Simulation summary

At the r2SCAN+rVV10 level, a gain peak (mostly the O-H stretch of OH bonded to Hf; the higher in wavenumber of 2 such) in the infrared difference spectrum (after less before, reacting groups only, field normal to the surface, 20 cm-1 line width) of the step O-Hf(NEtMe)(OH)2* + H2O → O-Hf(OH)3* + HNEtMe (earlier: Hf(NEtMe)4 binds at O-H and loses NEtMe as HNEtMe, then H2O replaces the grafted group's NEtMe with OH, releasing HNEtMe (twice)) on α-cristobalite SiO$_2$(101) slab bearing 4.9 single silanols (≡Si-OH) per square nanometer of surface (1.6 nm² cell) (remark: not checked against measurements; the product may have lower forms) shows an IR intensity increase ΔI per cell, as one line of the same peak height of 110 km/mol.